Computed values

Formula	Space group	System	Method	Remark	Result
Si	#227	substitutional W on the Si site at a perfect 60° dislocation, Burgers vector 1/2⟨110⟩, line along ⟨110⟩, glide plane (111), core structure: glide set, with a 5/7 ring and its core atoms paired along the line, one defect per 15.4 Å of line	dielectric-dependent r2SCAN hybrid on r2SCAN geometries	the same calculation in r2SCAN missed its lab check	binding energy to the dislocation (positive if they attract, charge 0) 0.99 eV
the gas-phase abstraction AlH(CH3)2 + CF3 → AlH(CH2)(CH3) + CHF3	-	-	CCSD(T)//ωB97X-D3(BJ)	-	reaction enthalpy at 298 K -39.1 kJ/mol